{"compound": "gallium zinc oxide (amorphous, 1 Ga per 1 Zn)", "system": "Zn atom (bonded to 3 O; to 4 O without the defect; 2.33 Å from the defect) at an O vacancy holding one H (charge -1; as H on metal; the missing O was bonded to 1 Ga and 2 Zn; nearest metals Ga at 1.7 Å, Zn at 2.0 Å, Zn at 2.3 Å, Zn at 2.8 Å and Ga at 3.6 Å)", "method": "LAK on r2SCAN geometries", "remark": "such values missed their lab check; a learned potential made the glass; it may ionize in a larger cell; metals trap two of the electrons", "QCC C_Q for Zn-67 [MHz]": 45.6}
{"compound": "amorphous Ga-Zn oxide (Ga:Zn = 1:5)", "system": "Zn atom (bonded to 4 O; 2.96 Å from the defect) at an O vacancy (charge +2; the missing O was bonded to 2 Ga and 1 Zn; nearest metals Zn at 2.3 Å, Ga at 2.9 Å, Ga at 2.9 Å, Zn at 3.0 Å and Zn at 3.2 Å)", "method": "LAK on r2SCAN geometries", "remark": "such values missed their lab check; a learned potential made the glass; includes a lasting rearrangement of the glass", "QCC C_Q for Zn-67 [MHz]": 50.0}